Simulation summary

[r2SCAN] cubic Al7Ca6O16 (I-43d): field gradient Vzz (Ca) = -4.73 ×10²¹ V/m², field gradient's asymmetry (Ca) = 0.95, quadrupole coupling size (Ca) = 4.67 MHz, highest NQR line (Ca) = 0.902 MHz
[r2SCAN] tetragonal Sn4PdNi3La2 (P-4m2): field gradient Vzz (La) = 2.99 ×10²¹ V/m², field gradient's asymmetry (La) = 0.08, quadrupole coupling size (La) = 14.9 MHz, highest NQR line (La) = 3.19 MHz, field gradient Vzz (Pd) = 1.70 ×10²¹ V/m², field gradient's asymmetry (Pd) = 0.00
[r2SCAN] CrFeRh2 (Pmmm): field gradient Vzz (Cr) = 1.16 ×10²¹ V/m², field gradient's asymmetry (Cr) = 0.89, quadrupole coupling size (Cr) = 4.21 MHz, highest NQR line (Cr) = 2.37 MHz, field gradient Vzz (Fe) = -1.80 ×10²¹ V/m², field gradient's asymmetry (Fe) = 0.07
[r2SCAN] rhombohedral ScYS2 (R3m): field gradient Vzz (Y) = -0.54 ×10²¹ V/m², field gradient's asymmetry (Y) = 0.00, field gradient Vzz (Sc) = -0.52 ×10²¹ V/m², field gradient's asymmetry (Sc) = 0.00, quadrupole coupling size (Sc) = 2.77 MHz, highest NQR line (Sc) = 0.593 MHz
[r2SCAN] Cs2Sn(PO4)2 (P-3): field gradient Vzz (P) = -2.57 ×10²¹ V/m², field gradient's asymmetry (P) = 0.00
[r2SCAN+U+rVV10] Cs2PbMnBr6 (P-3m1): field gradient Vzz (Cs) = 3.49 ×10²¹ V/m², field gradient's asymmetry (Cs) = 0.00, quadrupole coupling size (Cs) = 0.289 MHz, highest NQR line (Cs) = 0.062 MHz, field gradient Vzz (Pb) = -8.04 ×10²¹ V/m², field gradient's asymmetry (Pb) = 0.00
[r2SCAN] tetragonal Pt5Rh4Cr4 (I4/m): field gradient Vzz (Cr) = 0.59 ×10²¹ V/m², field gradient's asymmetry (Cr) = 0.91, quadrupole coupling size (Cr) = 2.16 MHz, highest NQR line (Cr) = 1.22 MHz, field gradient Vzz (Rh) = 2.00 ×10²¹ V/m², field gradient's asymmetry (Rh) = 0.15
[r2SCAN] monoclinic Fe2Y3Ge4 (C2/m): field gradient Vzz (Fe) = 3.41 ×10²¹ V/m², field gradient's asymmetry (Fe) = 0.55
[r2SCAN] hexagonal PtMgNd (P-62m): field gradient Vzz (Mg) = 0.76 ×10²¹ V/m², field gradient's asymmetry (Mg) = 0.49, quadrupole coupling size (Mg) = 3.66 MHz, highest NQR line (Mg) = 1.05 MHz
[r2SCAN] orthorhombic Ga9Cu2Sc3 (Immm): field gradient Vzz (Cu) = -0.54 ×10²¹ V/m², field gradient's asymmetry (Cu) = 0.17, quadrupole coupling size (Cu) = 2.87 MHz, highest NQR line (Cu) = 1.44 MHz
[r2SCAN] cubic Sn12Pd4Sr (Im-3): field gradient Vzz (Sr) = 0.00 ×10²¹ V/m², field gradient Vzz (Pd) = 1.03 ×10²¹ V/m², field gradient's asymmetry (Pd) = 0.00, quadrupole coupling size (Pd) = 16.5 MHz, highest NQR line (Pd) = 4.94 MHz, field gradient Vzz (Sn) = 9.31 ×10²¹ V/m²
[r2SCAN] Ni2Rh4Zn (C2/m): field gradient Vzz (Ni) = -0.89 ×10²¹ V/m², field gradient's asymmetry (Ni) = 0.90, quadrupole coupling size (Ni) = 3.47 MHz, highest NQR line (Ni) = 1.96 MHz, field gradient Vzz (Zn) = 0.97 ×10²¹ V/m², field gradient's asymmetry (Zn) = 0.41
[r2SCAN+rVV10] orthorhombic Rh3Fr2S4 (Fmmm): field gradient Vzz (Fr) = -10.4 ×10²¹ V/m², field gradient's asymmetry (Fr) = 0.07, field gradient Vzz (S) = -4.66 ×10²¹ V/m², field gradient's asymmetry (S) = 0.05, quadrupole coupling size (S) = 7.82 MHz, highest NQR line (S) = 3.91 MHz
[r2SCAN] trigonal Ba3Li2NaH9 (P-3m1): field gradient Vzz (Na) = -0.101 ×10²¹ V/m², field gradient's asymmetry (Na) = 0.00, quadrupole coupling size (Na) = 0.254 MHz, highest NQR line (Na) = 0.127 MHz, field gradient Vzz (Li) = 0.006 ×10²¹ V/m², field gradient's asymmetry (Li) = 0.00
[r2SCAN] orthorhombic AlCo2Zr2 (Cmmm): field gradient Vzz (Zr) = 2.19 ×10²¹ V/m², field gradient's asymmetry (Zr) = 0.74, quadrupole coupling size (Zr) = 9.33 MHz, highest NQR line (Zr) = 2.58 MHz, field gradient Vzz (Co) = 6.92 ×10²¹ V/m², field gradient's asymmetry (Co) = 0.65
[r2SCAN] tetragonal FeMgGe (P4/nmm): field gradient Vzz (Ge) = -3.50 ×10²¹ V/m², field gradient's asymmetry (Ge) = 0.00, quadrupole coupling size (Ge) = 16.6 MHz, highest NQR line (Ge) = 2.77 MHz